Simulation summary

Compound & Case & Functional & Remark & log10(k∞,max/s⁻¹) at 200 °C & log10(k∞,max/s⁻¹) at 300 °C & log10(k∞,max/s⁻¹) at 400 °C \\
\hline
the gas-phase reaction BiI2 → BiI + I & - & a collision-limit estimate on CCSD(T)//PBE0-D3(BJ) & not checked against measurements; spin-orbit coupling is treated only roughly & -1.7 & 1.2 & 3.3 \\
gas-phase reaction Rh(allyl)(CO)2 → Rh(CO)2 + allyl & - & a collision-limit estimate on r2SCAN-D4//PBE0-D3(BJ) & not checked against measurements & -14.0 & -8.1 & -3.9 \\
gas-phase reaction Sn(SiMe3)Cl3 → SnCl3 + SiMe3 & - & a collision-limit estimate on PBE0-D3(BJ) & not checked against measurements & -13.4 & -7.7 & -3.7 \\
gas-phase reaction Fe(acac)2 → Fe(acac) + acac & acac: acetylacetonato & a collision-limit estimate on ωB97M-V//PBE0-D3(BJ) & not checked against measurements; spin-contaminated; a ground state's spin is unsure & -31.3 & -22.2 & -15.8 \\
gas-phase reaction Co(CO)2(NO)(PH3) → Co(CO)(NO)(PH3) + CO & - & a collision-limit estimate on ωB97M(2)//PBE0-D3(BJ) & not checked against measurements; the functionals disagree widely; far from the other functionals & -11.5 & -6.2 & -2.6 \\
gas-phase reaction WPhCl5 → WCl5 + Ph & - & a collision-limit estimate on r2SCAN-D4//PBE0-D3(BJ) & not checked against measurements; spin-orbit coupling is treated only roughly & 3.6 & 6.3 & 8.2 \\
gas-phase reaction [Sr(OEt)2]2 → 2 Sr(OEt)2 & - & a collision-limit estimate on r2SCAN-D4//PBE0-D3(BJ) & not checked against measurements & -5.9 & -1.3 & 2.0 \\
the gas-phase reaction ZrCl3(OMe) → ZrCl2(OMe) + Cl & - & a collision-limit estimate on ωB97M-V//PBE0-D3(BJ) & not checked against measurements & -35.5 & -26.2 & -19.7 \\